WC gives Hf2WPt [Fm-3m] a heat of formation of -0.50 eV/atom.

r2SCAN+SOC gives tau-MnAl [P4/mmm] (uniaxially strained by -1% along [100]) a net magnetization of 1.37 μB/atom.

PET-MAD-S 1.6 (machine-learned potential) gives Mo1 P1 [P-6m2] (uniaxially strained by +1.6% along [1-100]) a ΔE vs. the undeformed cell of 3.469 meV/atom and a stress along the uniaxial loading direction (positive for tension) of 4.700 GPa.

MACE-MPA-0 (machine-learned potential) gives Ru3 Ti1 [P6_3/mmc] a c44 of 59.31 GPa, a ν_H of 0.377, a polycrystalline longitudinal sound velocity of 5.681 km/s, a shear sound speed (polycrystalline) of 2.527 km/s and a θ_D from elastic constants of 350.5 K.

HSE06 predicts that Al1 As6 Ga5 [C222] has a V/N of 22.9 Å³/atom.

LDA predicts that Ba5SSe4 [Immm] has a V/N of 33.5 Å³/atom.

r2SCAN predicts that Cd3 Mg1 Te4 [P3m1] has a heat of formation of -0.69 eV/atom.

GFN1-xTB (tight binding) gives Al4 As1 P3 [Amm2] a V/N of 21.4 Å³/atom.

r2SCAN+rVV10 gives In4Al2PAs5 [P3m1] an electron effective mass m* of 0.07 m_0.

LDA predicts that Be1 Cd3 Te4 [Cm] has a mixing enthalpy with respect to P63mc CdTe and P63mc BeTe of 46.27 meV/atom.

r2SCAN predicts that K1 Rh1 Se2 [R3m] ((0001) plane strained biaxially by -1.5%) (remark: without LO-TO splitting) has a maximum zone-center phonon frequency (no LO-TO splitting) of 239 cm^-1.

PBEsol predicts that Ga7 N3 P4 [R3m] has a V/N of 16.2 Å³/atom.